Calculated properties

DFT (PBEsol) gives Ni2Cu3Al2 in R3m (-2% biaxial strain in the (0001) plane) a lattice constant a of 2.575 Å, a c-axis lattice parameter of 42.34 Å, a D_calc of 7.417 g/cm3, a ⟨d_NN⟩ of 2.466 Å, a shortest Al–neighbor distance in the first coordination shell of 2.431 Å and a maximum distance from Al to its first-shell neighbors of 2.575 Å.

PBE+D3(BJ) gives Sn2MoNbS8 in No. 25 (under biaxial strain of +0.75% in the (010) plane) an electronic density of states near the Fermi level (within about 0.4 eV) of 0.422 states/eV per atom, an E(ε) − E(0) of 0.857 meV/atom and a mean in-plane stress (negative in compression) of 1.084 GPa.

DFT (r2SCAN) gives AlSc2YN4 in No. 8 a hole effective mass (harmonic mean over directions) of 0.506 m0.

hybrid DFT (HSE06) predicts that a sheet of Sc2SnSe4 has a calculated band gap of 0.81 eV.

r2SCAN+rVV10 gives W4PBr in No. 99 an electronic density of states near the Fermi level (within about 0.2 eV) of 0.640 states/eV per atom.

DFT (r2SCAN) predicts that Sn3CuIn2 in No. 194 (in the Au2CuSn3 lattice) (remark: doubtful) has an electronic density of states near the Fermi level (within about 0.4 eV) of 0.401 states/eV per atom.

DFT (PBEsol) predicts that AlIn2NAs2 in No. 156 (at 4.5 GPa) has an atomic volume of 20.4 Å^3/atom.

PET-OMat-S (machine-learned potential) gives ordered Si1.5Ge1.5N4 in No. 6 (under biaxial strain of -2.4% in the (001) plane) an atomic volume of 11.3 Å^3/atom.